formula & symmetry & functional & average distance d$_{avg}$ from Cl to the 3 nearest atoms [Å] & average distance d$_{avg}$ from Br to the 3 nearest atoms [Å] \\
\hline
Y$_{4}$N$_{2}$Br$_{3}$Cl$_{3}$ & Cm & r2SCAN & 2.791 & 2.945 \\